First-principles data

| compound | symmetry | case | functional | resistivity from phonons at 300 K (in the basal plane) [μΩ cm] | resistivity from phonons at 300 K (along c) [μΩ cm] | electron-phonon coupling constant λ | electrons' mean free path at 300 K [nm] |
|---|---|---|---|---|---|---|---|
| SrCa₂Au | P4mm, tetragonal | - | r²SCAN | 18.79 | 16.22 | 0.207 | 12.07 |
| CuInSn | P6₃mc, hexagonal | on the lattice of AuInSn | PBEsol | 21.25 | 26.89 | 0.971 | 4.668 |
| SrHfIr2Al | I-4m2 | - | r²SCAN | 25.01 | 24.38 | 0.296 | 8.223 |
| CaHfPt₂ | P4/mmm, tetragonal | on the lattice of CaHfNi2 | r²SCAN | 9.863 | 13.31 | 0.315 | 10.62 |